First-principles data

LaNi2Al5 in No. 71, (103) surface, no spin by r²SCAN -> work function 4.09 eV
MnP-type NiSi in Pnma, (001) surface, no spin by r²SCAN -> work function 4.52 eV; vs lab value: NiSi (Pnma): work function = 4.82 eV
La3NiPt in P21/m, (201) surface, no spin by r²SCAN -> work function 2.39 eV
Sc5Te3 in No. 62, (011) surface by r²SCAN -> work function 3.42 eV